- Mg2ZnCdO4 [P-4m2], 1 + 1 superlattice: DFT (PBEsol) static relative permittivity 8
- beta-Mg3As2 [P-3m1]: DFT (PBEsol) (remark: doubtful) static relative permittivity 23
- LaYO3 [P-3m1], 2 + 2 superlattice: DFT (PBEsol) static relative permittivity 24; vs experiment: LaYO3 (Pnma): static permittivity = 29 (film, La2O3 and Y2O3 combined 1:1)